DFT results

Q: What does DFT (r2SCAN) give for Lu2Si4TaNbO16 (P-4m2) (remark: doubtful: it includes the strain energy of another functional's geometry)?
A: The ΔH_mix relative to LuSi2NbO8 (I-4m2) and LuSi2TaO8 (I-4m2) is -0.012 meV/atom.